Calculated properties

formula & symmetry & system & functional & remark & result \\
\hline
In6P4SbAs & C2, #5 & +5.4% [100]/[010] shear strain & PET-MAD-S 1.6+D3(BJ) (machine-learned potential) & - & ΔE vs. the undeformed cell 8.858 meV/atom; stress in shear 2.010 GPa \\
SnTi2PbO6 & Fm-3m, #225 & - & PBE & doubtful & average electron effective mass 0.64 mₑ \\